r2SCAN molecular dynamics gives the Al knock-on in aluminum antimonide (AlSb) in F-43m (PKA coordinated by 4 Sb, 144-atom supercell, 0 K, recoil about 3° off [110] and 38° from the direction to a bonded neighbor, impact parameter 0.2 Å with the Al atom 4.4 Å ahead, single trajectory, PKA energy 11.9 eV) a primary knock-on atom (PKA) kinetic energy Ek at a simulation time of 36.68 fs of 6.57 eV, a primary knock-on atom (PKA) kinetic energy Ek at a simulation time of 54.65 fs of 3.97 eV, a primary knock-on atom (PKA) kinetic energy Ek at a simulation time of 82.2 fs of 3.01 eV, a primary knock-on atom (PKA) kinetic energy Ek at a simulation time of 123.82 fs of 0.39 eV, a primary knock-on atom (PKA) kinetic energy Ek at a simulation time of 182.05 fs of 0.19 eV and a primary knock-on atom (PKA) kinetic energy Ek at a simulation time of 269.7 fs of 0.30 eV.